DFT results

Sc2NbC2Se (P-3m1), (01-13) surface by DFT (r2SCAN) => work function 4.05 eV